First-principles data

With DFT-PBEsol, we obtain for a free-standing 2D crystal of SnCuO2 (both in-plane lattice constants changed by +0.8%) a computed VBM–CBM gap of 0.00 eV.
With DFT-PBE, we obtain for cubic Cu4ScY3 [Im-3m] a V/N of 20.2 Å³/atom.